Simulation summary

Formula & Case & Method & Remark & Spin splitting at the top of the valence band (E_minority − E_majority) [eV] & CB edge exchange splitting (minority spin minus majority spin) [eV] \\
\hline
2H-WSe2 (P63/mmc) with Nb on 12.5% of the W sites (2.0×10²¹ cm⁻³) & bulk layered crystal, periodic array of neutral dopants, at the undoped r2SCAN+rVV10 lattice, no spin-orbit coupling & HSE06 on r²SCAN+rVV10 geometries & not checked against measurements; unreliable, as the coarse k-mesh may polarize the carriers falsely & 0.165 & 0.019 \\
SrTiO3 in the cubic Pm-3m structure with 12.5% of the Ti atoms replaced by W (2.1×10²¹ cm⁻³) & periodically repeated neutral dopants, lattice constants fixed at the undoped r2SCAN values, no SOC & HSE06 on r²SCAN geometries & not checked against measurements; unreliable, as the coarse k-mesh may polarize the carriers falsely & -0.010 & 0.674 \\